| Crystal | Space group | Functional | Result |
|---|---|---|---|
| spinel cobalt orthogermanate | - | r2SCAN+U | density 5.84 g/cm³; energy above competing phases -14 meV/atom |
| NbCo₂Zn | #139 | r2SCAN meta-GGA | net magnetic moment 0.0 μB per atom |
| Mn2AuGe | P4/mmm | r2SCAN meta-GGA | largest atomic moment 4.07 μB; magnetisation 0.00 T; size of the spin polarisation at Fermi level 0.0 %; lead of parallel spins over the best other order -23.3 meV per magnetic atom |
| RbCoF₄ | #39 | r2SCAN+U | density 3.95 g/cm³ |